When BaTeSe2 in P4mm, #99 is calculated with PET-OMat-S (machine-learned potential), the lowest zone-center optical phonon frequency (negative if imaginary) is 24.43 1/cm. We ran MACE-MPA-0 (machine-learned potential) on LaLuSbBi in R3m, #160 and found that its lowest zone-center optical phonon frequency (negative if imaginary) is 90.30 1/cm. We ran AM05 on KBaSb in P-62m and found that its lowest zone-center optical phonon frequency (negative if imaginary) is 45.93 1/cm. When LiCrSe2 in R-3m, #166 is calculated with PET-OMat-S (machine-learned potential), the lowest zone-center optical phonon frequency (negative if imaginary) is 140.6 1/cm. We ran DFT-PBEsol on HfRhSn in Pnma, #62 and found that its lowest zone-center optical phonon frequency (negative if imaginary) is 68.67 1/cm. We ran DFT-PBEsol on ScAlBr6 in Fm-3m, #225 and found that its lowest zone-center optical phonon frequency (negative if imaginary) is -49.33 1/cm, its mean clamped-ion dielectric constant is 4.453, its directionally averaged long-wavelength refractive index is 2.110 and its birefringence (ne − no) is 0.000. When C2N4O4S3 in C2/c (at 4.5 GPa) is calculated with rVV10, the lowest zone-center optical phonon frequency (negative if imaginary) is 61.52 1/cm. When HgAl4Sb4Te in R3m, #160 is calculated with PET-OMAD-S (machine-learned potential), the lowest zone-center optical phonon frequency (negative if imaginary) is 19.35 1/cm. We ran MACE-MPA-0 (machine-learned potential) on Cs3Li3As2 in R-3m, #166 and found that its lowest zone-center optical phonon frequency (negative if imaginary) is 29.73 1/cm. We ran r²SCAN+D3(BJ) on C2Cl4N3P in Cmcm (at 8 GPa) and found that its lowest zone-center optical phonon frequency (negative if imaginary) is 41.58 1/cm. When Y4PtNi3 in I4/mmm, #139 is calculated with SevenNet-l3i5 (machine-learned potential), the lowest zone-center optical phonon frequency (negative if imaginary) is 31.80 1/cm. When C4H12Br4FeP in F-43m (+2% biaxial strain in the (001) plane) is calculated with rVV10, the lowest zone-center optical phonon frequency (negative if imaginary) is 38.32 1/cm. When Y2PdZnO6 in R-3, #148 is calculated with MACE-MPA-0 (machine-learned potential), the lowest zone-center optical phonon frequency (negative if imaginary) is 126.4 1/cm. When LaRhAl4Si2 in P4/mmm, #123 is calculated with PET-MAD-S 1.6 (machine-learned potential), the lowest zone-center optical phonon frequency (negative if imaginary) is 63.67 1/cm. When W2MoRh in R-3m, #166 is calculated with DFT-PBEsol, the lowest zone-center optical phonon frequency (negative if imaginary) is -43.71 1/cm. When In2CN2O2 in P6_3/mmc, #194 is calculated with DFT-PBEsol, the lowest zone-center optical phonon frequency (negative if imaginary) is 18.73 1/cm, the mean clamped-ion dielectric constant is 4.854, the directionally averaged long-wavelength refractive index is 2.203 and the birefringence (ne − no) is 0.472. We ran MACE-MPA-0 (machine-learned potential) on SrRhCuGe2 in I-4m2, #119 and found that its lowest zone-center optical phonon frequency (negative if imaginary) is 64.54 1/cm. When Y2ScAlN4 in Cmmm is calculated with PET-OMAD-S (machine-learned potential), the lowest zone-center optical phonon frequency (negative if imaginary) is -208.5 1/cm. When TiMnInC in P6_3mc, #186 is calculated with DFT-PBEsol, the lowest zone-center optical phonon frequency (negative if imaginary) is 66.62 1/cm. We ran MACE-MPA-0 (machine-learned potential) on Zr2TiNi2Si3 in Cmc2_1, #36 and found that its lowest zone-center optical phonon frequency (negative if imaginary) is 80.58 1/cm. We ran r²SCAN+D3(BJ) on C6H13ClN2 in Cmc2_1, #36 (at 2 GPa) and found that its lowest zone-center optical phonon frequency (negative if imaginary) is 61.54 1/cm. We ran DFT-PBEsol on Ga5Sn3 in P4/mmm, #123 and found that its lowest zone-center optical phonon frequency (negative if imaginary) is 23.31 1/cm. We ran PET-OMat-S (machine-learned potential) on Co2Al3 in I4/mmm, #139 and found that its lowest zone-center optical phonon frequency (negative if imaginary) is 168.5 1/cm. When AgTiPt6 in P4/mmm, #123 is calculated with PET-MAD-S 1.6 (machine-learned potential), the lowest zone-center optical phonon frequency (negative if imaginary) is 74.00 1/cm. We ran DFT-PBEsol on MoB4 in Immm, #71 and found that its lowest zone-center optical phonon frequency (negative if imaginary) is 332.9 1/cm. When Tl2PdF3Br in Amm2, #38 is calculated with DFT-PBEsol, the lowest zone-center optical phonon frequency (negative if imaginary) is 25.12 1/cm. We ran MACE-MPA-0 (machine-learned potential) on Fe7Ga in I4/mmm, #139 and found that its lowest zone-center optical phonon frequency (negative if imaginary) is 152.4 1/cm. We ran PET-MAD-S 1.6+D3(BJ) (machine-learned potential) on Na2HI in P4/mmm, #123 and found that its lowest zone-center optical phonon frequency (negative if imaginary) is -161.8 1/cm. When S in I4/mmm, #139 (at 2 GPa) is calculated with HSE06+D3(BJ), the lowest zone-center optical phonon frequency (negative if imaginary) is 207.4 1/cm. We ran PET-OMat-S (machine-learned potential) on HgZn3S3Te in R3m, #160 and found that its lowest zone-center optical phonon frequency (negative if imaginary) is 22.26 1/cm. We ran PET-OMAD-S+D3(BJ) (machine-learned potential) on InGeS3 in P-31m and found that its lowest zone-center optical phonon frequency (negative if imaginary) is 50.28 1/cm. We ran DFT-PBEsol on SrCd4Ge3 in P4/mmm, #123 and found that its lowest zone-center optical phonon frequency (negative if imaginary) is 22.85 1/cm.